Calculated properties

Calculations on SnV2(P2O7)2 [P1, #1] with r2SCAN+U yield a number of electrons in occupied 5s states per Sn atom of 1.9, a centre of gravity of the occupied Sn 5s states with respect to the top of the valence band of -4.73 eV, a number of electrons in occupied 5p states per Sn atom of 0.8, a centre of gravity of the occupied Sn 5p states with respect to the top of the valence band of -5.29 eV, a number of electrons in occupied 3d states per V atom of 3.0 and a centre of gravity of the occupied V 3d states with respect to the top of the valence band of -2.40 eV.

With r2SCAN meta-GGA, we obtain for Li3AlSb2 [Ibam, #72] a number of electrons in occupied 3p states per Al atom of 2.1, a number of electrons in occupied 5s states per Sb atom of 1.6, a centre of gravity of the occupied Sb 5s states with respect to the top of the valence band of -8.88 eV, a number of electrons in occupied 5p states per Sb atom of 4.2 and a centre of gravity of the occupied Sb 5p states with respect to the top of the valence band of -2.11 eV.

With r2SCAN meta-GGA, we obtain for La3CuAl3Ge2 [P-62m] a mean atomic volume of 22.6 A^3/atom.

With r2SCAN meta-GGA, we obtain for weberite-type Gd3NbO7 [C222_1, #20] a B/G of 1.80, a longitudinal wave velocity of 5.78 km s⁻¹, a v_t of 3.26 km s⁻¹, a Debye-averaged speed of sound of 3.63 km s⁻¹, a Debye temperature T_D of 450 K and a minimum lattice contribution to the thermal conductivity of 1.2 W/m-K.